DFT results

Formula & Theory & Remark & G_ads (harmonic), 10 Pa, 200 °C [eV] & G_ads (harmonic), 10 Pa, 300 °C [eV] & G_ads (harmonic), 10 Pa, 400 °C [eV] \\
\hline
Ru(EtCp)2 adsorbed on Ru(10-15) & r²SCAN+rVV10//rev-vdW-DF2 & the same calculation in rev-vdW-DF2 missed its lab check on binding energies & -2.50 & -2.22 & -1.95 \\
MoCp(CO)2(NO) adsorbed on Mo(111) & optB88-vdW//rev-vdW-DF2 & the same calculation in rev-vdW-DF2 missed its lab check on binding energies & -3.80 & -3.47 & -3.14 \\
SiH4 surface species on an MoSi2(112) slab (tetragonal, Si-terminated) & r²SCAN+rVV10//rev-vdW-DF2 & the same calculation in rev-vdW-DF2 missed its lab check on binding energies & 0.69 & 0.87 & 1.04 \\